Calculated properties

We ran r2SCAN+rVV10 on a Zn(NO3)2·2H2O(001) slab (P21/c, monoclinic) (top layer 2 O, then N, from the bulk band edges) and found that its conduction band minimum below the vacuum level is 4.82 eV. When a CuAs2O6(100) slab (C2/c, monoclinic) (top layer O, then O, As and O, from the bulk band edges) is calculated with r2SCAN, the conduction band minimum below the vacuum level is 7.28 eV.